Computed values

| Formula | Functional | Energy referenced to the starting point [eV] |
|---|---|---|
| Si supercell with 1 Si removed and 1 Li and 1 H inserted (q = −2, structure 526931) | DFT-r2SCAN | -0.44 |